Formula; Symmetry; Method; Remark; Result
Ge5C; I-4m2; GGA-PBEsol; -; elastic Debye temperature 388.6 K
L12-ordered Au₃Cu; -; GGA-PBEsol; doubtful; density of states within about 0.2 eV of the Fermi level 0.244 states/eV per atom